r²SCAN+rVV10 on rev-vdW-DF2 geometries gives an ordered monolayer of the alkyne C12H5F17 (R-C≡CH → RCC* + ½ H2, R = 1H,1H,2H,2H-perfluorodecyl) on bare Au(111) substrate (remark: this kind of calculation missed its lab check; without the herringbone reconstruction) an energetically most favorable coverage on a per-molecule basis (out of 2.29, 2.75 and 3.43) of 3.43 molecules/nm².
PBEsol ΔSCF on r²SCAN geometries gives an Al_Zr-C_O pair in baddeleyite (ZrO2) (charge +3, on the O site with 3 Zr at 2.05 to 2.16 Å, atom: Al with 4 O at 1.81 to 1.91 Å and 1 C at 1.94 Å, part of the defect) (remark: such values missed their lab check, which had only other elements) a ΔE_B(Al 2p) relative to Al_Zr (q = -1) of -0.11 eV.